- CrMoN2 [P3m1], neutral N vacancy (site 4 of 4), 32-atom cell, from the pure elements: PET-OMAD-S (machine-learned potential) formation energy E<sub>f</sub> 1.79 eV
- TiBr3, Pb substituting for Ti in a sheet, 1 in 8: GGA-PBEsol maximum site-projected spin moment 0.753 μB
- rhombohedral NbTaNaKO<sub>6</sub> [R3m]: optB86b-vdW (remark: doubtful) reciprocal of the direction-averaged inverse hole effective mass 1.588 mₑ
- orthorhombic CoFe<sub>3</sub> [Cmmm], (0 1 0)-oriented surface, 6.0 Å slab: GGA-PBE average nearest-neighbor distance 2.431 angstrom, slab thickness between the outermost nuclei 4.049 angstrom, minimum distance between any two atoms 2.382 angstrom
- tetragonal CaBGeP [P4/nmm], (1 0 0)-oriented surface, 4.0 Å slab: GGA-PBEsol (remark: doubtful) DOS within ~0.2 eV of E<sub>F</sub> 0.255 states/eV per atom
- tetragonal InCuRuCr [P4mm], (1 1 0)-oriented surface, 9.1 Å slab: GGA-PBEsol (remark: not the ground state; doubtful: the cells may differ in a second way, such as a distortion that only some of them made, so their differences needn't come from the stated change) average nearest-neighbor distance 2.483 angstrom, slab thickness between the outermost nuclei 7.716 angstrom, minimum distance between any two atoms 2.254 angstrom
- cubic Ga<sub>4</sub>AsP<sub>3</sub> [P-43m]: GGA-PBE frequency of the highest optical mode at Γ in the computed cell 338.1 cm^-1, ΔH<sub>mix</sub> relative to GaAs (F-43m) and GaP (F-43m) 7.358 meV per atom
- Ga2AlN3 [P3m1], (11-20) surface, 8.0 Å film: GGA-PBE average nearest-neighbor distance 1.887 angstrom, slab thickness between the outermost nuclei 6.529 angstrom, minimum distance between any two atoms 1.805 angstrom